Calculated properties

When Cs2SiS3 in C2/m is calculated with r²SCAN, the electronic part of the relative permittivity at the r²SCAN level is 3.27. We ran r²SCAN on Li2CdCl4 in Imma, no. 74 and found that its electronic part of the relative permittivity at the r²SCAN level is 2.91. We ran r²SCAN on SrTi2O5 in Cmcm, no. 63 and found that its electronic part of the relative permittivity at the r²SCAN level is 5.22. When PbMg7Zn16S24 in Pm, no. 6 is calculated with r²SCAN, the electronic part of the relative permittivity at the r²SCAN level is 4.96. We ran r²SCAN on MgZn3O4 in Pm-3m and found that its electronic part of the relative permittivity at the r²SCAN level is 4.32. We ran r²SCAN on AgAl3As2Se2 in P-4m2, no. 115 and found that its electronic part of the relative permittivity at the r²SCAN level is 7.04. When pyrochlore La2Hf2O7 in Fd-3m, no. 227 is calculated with r²SCAN, the electronic part of the relative permittivity at the r²SCAN level is 4.30. We ran r²SCAN on Bi2MoO6 in Cmce, no. 64 and found that its electronic part of the relative permittivity at the r²SCAN level is 8.01. We ran r²SCAN on Hg3ZnS4 in I-42m, no. 121 and found that its electronic part of the relative permittivity at the r²SCAN level is 8.76. We ran r²SCAN on Rb2O2 in Immm, no. 71 and found that its electronic part of the relative permittivity at the r²SCAN level is 2.57. When Cd3BeSe4 in P-43m, no. 215 is calculated with r²SCAN, the electronic part of the relative permittivity at the r²SCAN level is 6.31. When CuBC4N4 in P-43m, no. 215 is calculated with r²SCAN, the electronic part of the relative permittivity at the r²SCAN level is 3.14.